Simulation summary

r2SCAN+U and HSE06 run on SrMgCoP2O8 [P-1] finished: static ε_r = 8.6
r2SCAN+rVV10 run on MnCa5Se6 [C2/m] finished: 1D u_rms(Ca) at 0 K = 0.051 Å, 1D u_rms(Mn) at 0 K = 0.057 Å, 1D u_rms(Se) at 0 K = 0.043 Å
r2SCAN+U run on V3CaO5 [P21/m] finished: V/N = 10.6 Å^3/atom
r2SCAN+rVV10 and r2SCAN run on ZrGeTe4 [Cmc21] finished: stiffness coefficient c44 = 18.8 GPa, stiffness coefficient c55 = 22.1 GPa, stiffness coefficient c66 = 15.2 GPa